Co2CaSi2 (#139) was studied in r2SCAN meta-GGA, where its percent a-axis strain at 1% volumetric strain equals 0.24 and its % change in c per 1% change in cell volume equals 0.51. Within r2SCAN meta-GGA, NiMoP2 (#194) is found to have a percent a-axis strain at 1% volumetric strain of 0.36 and a % change in c per 1% change in cell volume of 0.28. Within r2SCAN meta-GGA, LuBiO4 (C2/c) is found to have a percent a-axis strain at 1% volumetric strain of 0.19, a percent change in lattice parameter b per 1% change in volume of 0.43 and a % change in c per 1% change in cell volume of 0.23. Within r2SCAN meta-GGA, Sm(SeO3)Cl (Pnma) is found to have a percent a-axis strain at 1% volumetric strain of 0.96, a percent change in lattice parameter b per 1% change in volume of 0.13 and a % change in c per 1% change in cell volume of -0.09. Ta2FeF12 (#2) was studied in r2SCAN+U+rVV10, where its percent a-axis strain at 1% volumetric strain equals 0.43, its percent change in lattice parameter b per 1% change in volume equals 0.22 and its % change in c per 1% change in cell volume equals 0.38. SnGeOF2 (#12) was studied in r2SCAN+rVV10, where its percent a-axis strain at 1% volumetric strain equals 0.37, its percent change in lattice parameter b per 1% change in volume equals 0.56 and its % change in c per 1% change in cell volume equals 0.06. CuCaO2 (#123) was studied in r2SCAN meta-GGA, where its percent a-axis strain at 1% volumetric strain equals 0.22 and its % change in c per 1% change in cell volume equals 0.56. Fe6GaSi (P4/mmm) was studied in r2SCAN meta-GGA, where its percent a-axis strain at 1% volumetric strain equals 0.34 and its % change in c per 1% change in cell volume equals 0.32. Within r2SCAN meta-GGA, Pd2Ga2Al (P-3m1) is found to have a percent a-axis strain at 1% volumetric strain of 0.38 and a % change in c per 1% change in cell volume of 0.24. MoSi2-type PdZr2 (#139) was studied in r2SCAN meta-GGA, where its percent a-axis strain at 1% volumetric strain equals 0.27 and its % change in c per 1% change in cell volume equals 0.47. AlYb2Si2 (#127) was studied in r2SCAN meta-GGA, where its percent a-axis strain at 1% volumetric strain equals 0.34 and its % change in c per 1% change in cell volume equals 0.31. Ga2NiTb (#63) was studied in r2SCAN meta-GGA, where its percent a-axis strain at 1% volumetric strain equals 0.10, its percent change in lattice parameter b per 1% change in volume equals 0.53 and its % change in c per 1% change in cell volume equals 0.37. α-triphosphorus pentanitride (#15) was studied in r2SCAN meta-GGA, where its percent a-axis strain at 1% volumetric strain equals 0.28, its percent change in lattice parameter b per 1% change in volume equals 0.37 and its % change in c per 1% change in cell volume equals 0.25. Rh3Te2 (#63) was studied in r2SCAN meta-GGA, where its percent a-axis strain at 1% volumetric strain equals 0.43, its percent change in lattice parameter b per 1% change in volume equals 0.40 and its % change in c per 1% change in cell volume equals 0.16. Ti4GeSi3 (P21/m) was studied in r2SCAN meta-GGA, where its percent a-axis strain at 1% volumetric strain equals 0.30, its percent change in lattice parameter b per 1% change in volume equals 0.29 and its % change in c per 1% change in cell volume equals 0.41. Within r2SCAN meta-GGA, scheelite-type scandium vanadate (#88) is found to have a percent a-axis strain at 1% volumetric strain of 0.25 and a % change in c per 1% change in cell volume of 0.49. Within r2SCAN meta-GGA, SrAs2O6 (#162) is found to have a percent a-axis strain at 1% volumetric strain of 0.20 and a % change in c per 1% change in cell volume of 0.59. SrGe2F6 (#12) was studied in r2SCAN+rVV10, where its percent a-axis strain at 1% volumetric strain equals 0.40, its percent change in lattice parameter b per 1% change in volume equals 0.15 and its % change in c per 1% change in cell volume equals 0.49. Mn2YBaO5 (#129) was studied in r2SCAN+U (remark: In frozen waves, with the same functional and other k-points, the mode nearest to the one at 52 cm⁻¹ lies at 37, so that frequency is doubtful; In frozen waves, with the same functional and other k-points, the mode nearest to the one at 306 cm⁻¹ lies at 320, so that frequency is doubtful), where its percent a-axis strain at 1% volumetric strain equals 0.21 and its % change in c per 1% change in cell volume equals 0.59. CdCl2-type cadmium bromide was studied in r2SCAN+rVV10, where its percent a-axis strain at 1% volumetric strain equals 0.17 and its % change in c per 1% change in cell volume equals 0.67. ScCrO3 (scandium chromite) (#62) was studied in r2SCAN+U, where its percent a-axis strain at 1% volumetric strain equals 0.18, its percent change in lattice parameter b per 1% change in volume equals 0.48 and its % change in c per 1% change in cell volume equals 0.33. ZrCuSiAs-type ZnLaAsO (#129) was studied in r2SCAN meta-GGA, where its percent a-axis strain at 1% volumetric strain equals 0.24 and its % change in c per 1% change in cell volume equals 0.51. Ca2CuFeO3Se (P4/nmm) was studied in r2SCAN meta-GGA, where its percent a-axis strain at 1% volumetric strain equals 0.27 and its % change in c per 1% change in cell volume equals 0.46. Cu2Ga2SeS3 (C2) was studied in r2SCAN meta-GGA, where its percent a-axis strain at 1% volumetric strain equals 0.32, its percent change in lattice parameter b per 1% change in volume equals 0.34 and its % change in c per 1% change in cell volume equals 0.34.